r2SCAN on HSE06 geometries run on ordered Hf0.5Zr0.5O2 (Pc, #7), chromium-for-hafnium substitution (Cr_Hf), polar orthorhombic phase, Hf and Zr in alternate (001) planes, charge 0, spin 1, about C1 symmetry, nucleus: Hf with 7 O at 2.03 to 2.40 Å, 3.48 Å from the atom with the most spin finished: net spin on the atom (in its Voronoi cell) = 0.001 electrons
r2SCAN on HSE06 geometries run on wurtzite aluminum nitride (P63mc, #186), hafnium–hydrogen complex (Hf_Al–H_i), charge +1, spin 1/2, about Cs symmetry, nucleus: Hf with 5 N at 2.03 to 2.92 Å and 1 H at 2.08 Å, part of the defect, 2.08 Å from the atom with the most spin (remark: this charge is never the stable one) finished: net spin on the atom (in its Voronoi cell) = 0.016 electrons
PBEsol on HSE06 geometries run on A-type lanthanum oxide, zirconium–vacancy complex (Zr_La–V_O), charge +2, spin 1/2, on the O site with 4 La at a mean 2.39 Å, about C3v symmetry, nucleus: Zr with 6 O at 2.14 to 2.18 Å, part of the defect, 4.04 Å from the atom with the most spin finished: net spin on the atom (in its Voronoi cell) = 0.066 electrons
r2SCAN on HSE06 geometries run on 4H-SiC (P63mc), C on Si's site next to interstitial C, 4H polytype, charge +1, spin 1/2, on the quasi-cubic site of Si, about Cs symmetry, nucleus: Si with 4 C at 1.86 to 1.89 Å, 2.6 Å from the atom with the most spin, mean of 2 alike finished: net spin on the atom (in its Voronoi cell) = 0.026 electrons
DD-PBE0 on HSE06 geometries run on Si2N2O (Cmc21), Al on Si's site next to Al on Si's site, charge -1, spin 1/2, about C1 symmetry, nucleus: Si with 1 O at 1.63 Å and 3 N at 1.71 to 1.73 Å, 4.33 Å from the atom with the most spin finished: net spin on the atom (in its Voronoi cell) = 0.002 electrons
PBEsol on HSE06 geometries run on silicon-I, magnesium interstitial (Mg_i), charge +1, spin 1/2, about Td symmetry, nucleus: Si with 4 Si at 2.36 Å, 7.09 Å from the atom with the most spin, mean of 4 alike (remark: probably depends on the cell's size; sensitive to the k-mesh) finished: net spin on the atom (in its Voronoi cell) = 0.003 electrons
DD-PBE0 on HSE06 geometries run on zinc-blende gallium phosphide, magnesium–oxygen complex (Mg_Ga–O_P), charge -1, spin 1/2, about Cs symmetry, nucleus: P with 4 Ga at 2.35 to 2.36 Å, 5.95 Å from the atom with the most spin, mean of 2 alike finished: net spin on the atom (in its Voronoi cell) = 0.020 electrons
PBEsol on HSE06 geometries run on HfO2 (hafnium oxide) (Pca21, #29), fluorine–hydrogen complex (F_O–H_i), charge -1, spin 1/2, on the O site with 3 Hf at a mean 2.10 Å, about C1 symmetry, nucleus: F with 1 H at 2.09 Å and 4 Hf at 2.09 to 2.67 Å, part of the defect, 2.54 Å from the atom with the most spin (remark: this charge is never the stable one; the electron may be partly the host's own) finished: net spin on the atom (in its Voronoi cell) = 0.035 electrons
DD-PBE0 on HSE06 geometries run on β-gallium oxide, hafnium–lithium complex (Hf_Ga–Li_Ga), charge 0, spin 1/2, on the Ga site with 6 O at a mean 2.00 Å and the Ga site with 6 O at a mean 2.00 Å, about C1 symmetry, nucleus: Hf with 6 O at 1.93 to 2.23 Å, part of the defect, 4.73 Å from the atom with the most spin finished: net spin on the atom (in its Voronoi cell) = 0.000 electrons
DD-PBE0 on HSE06 geometries run on monoclinic zirconia, tantalum–yttrium complex (Ta_Zr–Y_Zr), charge -1, spin 1/2, about C1 symmetry, nucleus: Zr with 7 O at 2.01 to 2.31 Å, 3.93 Å from the atom with the most spin finished: net spin on the atom (in its Voronoi cell) = 0.026 electrons
PBEsol on HSE06 geometries run on diamond-cubic Ge (Fd-3m), Cu on Ge's site, at the measured lattice, charge 0, spin 1/2, about Cs symmetry, nucleus: Ge with 4 Ge at 2.45 to 2.47 Å, 6.12 Å from the atom with the most spin, mean of 4 alike (remark: probably depends on the cell's size; sensitive to the k-mesh) finished: net spin on the atom (in its Voronoi cell) = 0.013 electrons
DD-PBE0 on HSE06 geometries run on alpha-gallium nitride, scandium–vacancy complex (Sc_Ga–V_Ga), charge 0, spin 3/2, about Cs symmetry, nucleus: Sc with 4 N at 1.99 to 2.11 Å, part of the defect, 4.63 Å from the atom with the most spin finished: net spin on the atom (in its Voronoi cell) = -0.001 electrons
PBEsol on HSE06 geometries run on cubic yttrium oxide, germanium–germanium complex (Ge_Y–Ge_Y), charge +1, spin 1/2, on the Y site with 6 O at a mean 2.28 Å and the Y site with 6 O at a mean 2.28 Å, about C1 symmetry, nucleus: Ge with 3 O at 1.82 to 1.89 Å, part of the defect and with the most spin (remark: this charge is never the stable one) finished: net spin on the atom (in its Voronoi cell) = 0.437 electrons
DD-PBE0 on HSE06 geometries run on zinc-blende GaAs (F-43m), Mn on Ga's site, charge -1, spin 5/2, about Td symmetry, nucleus: Ga with 4 As at 2.45 to 2.46 Å, 6.93 Å from the atom with the most spin, mean of 12 alike finished: net spin on the atom (in its Voronoi cell) = 0.000 electrons
PBEsol on HSE06 geometries run on rutile (titanium dioxide), cobalt-for-titanium substitution (Co_Ti), charge +2, spin 3/2, about Cs symmetry, nucleus: Ti with 6 O at 1.82 to 2.17 Å, 2.17 Å from the atom with the most spin (remark: a lower, rearranged state exists) finished: net spin on the atom (in its Voronoi cell) = -0.022 electrons
DD-PBE0 on HSE06 geometries run on rutile germanium dioxide, chromium-for-germanium substitution (Cr_Ge), charge -1, spin 3/2, about D2h symmetry, nucleus: Cr with 6 O at 1.94 to 1.97 Å, part of the defect and with the most spin finished: net spin on the atom (in its Voronoi cell) = 2.811 electrons